Crystal & Space group & Case & Functional & Remark & Result \\
\hline
Ru(C₂H₄)Cl₃* dissociation into RuCl₃* and C₂H₄* on Ru(0001) & - & - & rev-vdW-DF2 & further bonds break past the saddle & transition-state Ru–C bond length for the bond being broken 2.83 Å; absolute value of the transition-state imaginary frequency, frozen slab 131 cm^-1; q$_{Bader}$(ads) at the TS -1.19 e; ZPE correction to E$_{a}$,fwd -0.04 eV \\
SiHF adsorbate on Si-terminated RhSi(011) with the MnP structure (lattice axes b < a < c) & - & - & rev-vdW-DF2 & - & net QTAIM charge on the adsorbate 0.45 e; Δφ on adsorption at 1.58 nm² per adsorbate 0.09 eV; highest adsorbate normal-mode frequency (harmonic approximation) 2068 cm^-1 \\
W(CH$_{2}$)* → W* + CH$_{2}$* on Si-terminated WSi$_{2}$(112) in its tetragonal structure & - & - & optB88-vdW//rev-vdW-DF2 & the same calculation in rev-vdW-DF2 missed its lab check & activation barrier relative to the adsorbed reactant 1.34 eV \\
Sc$_{2}$Ni$_{2}$In & P4/mbm & r2SCAN-relaxed structure & r2SCAN + Boltzmann transport with a constant mean free path & this method missed its lab check; so anisotropic that a polycrystal's value can lie far from the mean & Hall carrier density at 295 K from the absolute value of the average Hall coefficient 1.60 ×10²² cm⁻³; ratio of Hall mobility to mean free path (in nm) at 295 K 2.21 cm²/Vs \\